DFT results

We ran r2SCAN+rVV10 on Ga1 Ni6 Ti1 [P4/mmm] and found that its mean atomic volume is 11.1 A^3/atom.